DFT results

[HISS] an N vacancy near the interface of SiO2 on Si3N4 (model 2), 1.2 Å into the amorphous Si3N4 from interface 2, at a site bonded to 3 Si (remark: one site in one model; the defect moves or rebonds away from this site; the same calculation in HSE06 missed its lab check): (+1/-1) charge transition level above the VBM of amorphous Si3N4 = 2.68 eV